We ran r2SCAN meta-GGA on Mg4FeRh5 in P4/mmm and found that its L* (CIELAB colour) is 79, its a* value is 1, its CIELAB b* is 0.00 and its CIELAB chroma is 1.
When tetragonal ZnIr₃Ru₂ in P4/mmm is calculated with r2SCAN meta-GGA, the L* (CIELAB colour) is 86, the a* value is 0.00, the CIELAB b* is -1 and the CIELAB chroma is 1.